DFT results

When SrMnAgP (#129) is calculated with r2SCAN meta-GGA, the resistivity × MFP, worst axis is 66.7 ×10⁻¹⁶ Ω m².
When YAg3Al2 (#65) is calculated with r2SCAN meta-GGA, the resistivity × MFP, worst axis is 14.7 ×10⁻¹⁶ Ω m².
We ran r2SCAN meta-GGA on Hf5ZrN3 (#12) and found that its resistivity × MFP, worst axis is 25.3 ×10⁻¹⁶ Ω m².
When Mg8NiCu2 (#12) is calculated with r2SCAN meta-GGA, the resistivity × MFP, worst axis is 15.0 ×10⁻¹⁶ Ω m².
When Rb2Cu2MnTe4 (C2/m) is calculated with r²SCAN+rVV10, the resistivity × MFP, worst axis is 190 ×10⁻¹⁶ Ω m² and the transport spin polarization is 34 %.
When CaIn4 (#12) is calculated with r2SCAN meta-GGA, the resistivity × MFP, worst axis is 40.0 ×10⁻¹⁶ Ω m².
When YScMg (I4mm) is calculated with r2SCAN meta-GGA, the resistivity × MFP, worst axis is 23.6 ×10⁻¹⁶ Ω m² and the transport spin polarization is -13 %.
We ran r2SCAN meta-GGA on Ag2Au4Zn (#65) and found that its resistivity × MFP, worst axis is 14.3 ×10⁻¹⁶ Ω m².
When Sr2CuGa3Sn4 (#115) is calculated with r2SCAN meta-GGA, the resistivity × MFP, worst axis is 98.8 ×10⁻¹⁶ Ω m².
We ran r2SCAN meta-GGA on SrCa3Mg8 (R3m) and found that its resistivity × MFP, worst axis is 14.9 ×10⁻¹⁶ Ω m².
We ran r2SCAN meta-GGA on BaAgAl (#12) and found that its resistivity × MFP, worst axis is 35.3 ×10⁻¹⁶ Ω m².
When Ca3Mg2Zn (#63) is calculated with r2SCAN meta-GGA, the resistivity × MFP, worst axis is 26.4 ×10⁻¹⁶ Ω m² and the transport spin polarization is 5 %.
We ran r2SCAN meta-GGA on Cu11Ga3 (#38) and found that its resistivity × MFP, worst axis is 12.1 ×10⁻¹⁶ Ω m².
We ran r2SCAN meta-GGA on Sr3Ir2Ge2 (#57) and found that its resistivity × MFP, worst axis is 71.2 ×10⁻¹⁶ Ω m².
We ran r2SCAN meta-GGA on Ca3Pt8Bi (#160) and found that its resistivity × MFP, worst axis is 23.5 ×10⁻¹⁶ Ω m².
We ran r2SCAN meta-GGA on Sc2Rh2In (#71) and found that its resistivity × MFP, worst axis is 21.7 ×10⁻¹⁶ Ω m².